Calculations on Pd_Al in corundum (Al₂O₃) (charge -2, spin 1/2, about C1 symmetry, nucleus: Al with 6 O at 1.82 to 2.07 Å, 2.8 Å from the atom with the most spin) with HSE yield an e²qQ/h of ²⁷Al of -3.34 MHz, a quadrupolar asymmetry parameter ηQ of 0.59, a site spin magnetisation (Voronoi-cell integration) of -0.001 electrons and a site-projected net spin of p character (PAW sphere) of -0.001 electrons.
Calculations on Ca on Al's site next to Zn on Al's site in wurtzite AlN (P63mc) (charge -1, spin 1/2, about Cs symmetry, nucleus: Al with 4 N at 1.86 to 1.89 Å, 1.86 Å from the atom with the most spin, mean of 2 alike) with DD-PBE0 on HSE06 geometries yield an e²qQ/h of ²⁷Al of -4.13 MHz and a site spin magnetisation (Voronoi-cell integration) of -0.002 electrons.